PBEsol ΔSCF on r²SCAN+rVV10 geometries run on surface-fluorinated monoclinic HfO2(001) bearing 7.6 bridging fluorine atoms per square nanometer, surface Hf atom (bonded to 4 O, 2 F and H; 1.1 Å below the adsorbate-free surface's top heavy atom) beside intact adsorbed GeH4, coverage 0.95 per nm² (remark: its lab check passed, but had no case like this; one of several forms of this termination; the surface is metastable, as it has a lower form; its calibration, in a metal, may not carry over; less sure for a transition metal in a compound) finished: Hf 4f7/2 core ionization energy (relative to the vacuum level of the surface with no adsorbate, calibrated using one experimental peak) = 22.27 eV